Computed values

## thermal AB-cycle ALD of CoSi2 (A = Co(CO)3(NO), B = SiH3CH3) on Si-terminated CoSi2(111), doses: 10 Pa for 2 s then 100 Pa for 10 s, with 5 s purges
a mean-field microkinetic model on optB88-vdW//rev-vdW-DF2 (worse than guessing on published processes) results
remark: this model missed its lab check; the model has no sink for the precursor's carbon, so any that stays limits growth; saturation is unsure, as dense layers rebuild the surface; self-limited growth, with solid C favoured; not yet steady
net growth per cycle (GPC) of Co at 400 °C: 0.50 atoms/nm²
net growth per cycle (GPC) of Si at 400 °C: 1.0 atoms/nm²

## thermal ALD of CoSi on Co/Si-terminated CoSi(100) from CoCl2, then SiHCl3, then H2, doses: 10 Pa for 2 s then 100 Pa for 10 s then 100 Pa for 10 s, with 5 s purges
a mean-field microkinetic model on rev-vdW-DF2 (worse than guessing on published processes) results
remark: this model missed its lab check; growth from the precursor alone may be false; some by-products' volatility is assumed; self-limited growth; the amount may depend on the film's assumed reach
net growth per cycle (GPC) of Co at 300 °C: 24 atoms/nm²
net growth per cycle (GPC) of Si at 300 °C: 24 atoms/nm²
net growth per cycle (GPC) of Co at 400 °C: 22 atoms/nm²
net growth per cycle (GPC) of Si at 400 °C: 22 atoms/nm²